Calculated properties

r²SCAN+rVV10 gives NiTeSe5 [P21/m] a density of 5.76 g/cm³, an energy above competing phases of 53 meV/atom, a cohesive energy of 3.09 eV/atom and a states at Fermi level of 0.06 per eV per atom.

r²SCAN+U gives TiVO4 [Amm2] a density of 4.41 g/cm³ and an energy above competing phases of 20 meV/atom.

r²SCAN+rVV10 gives TiGeNbTe₄ [R3m, #160] a density of 6.42 g/cm³, an energy above competing phases of 212 meV/atom, a cohesive energy of 4.10 eV/atom and a states at Fermi level of 0.47 per eV per atom.

r²SCAN+rVV10 gives Bi₂ZnZrO₆ [Cc, #9] a density of 7.48 g/cm³, an energy above competing phases of 93 meV/atom and a cohesive energy of 5.04 eV/atom.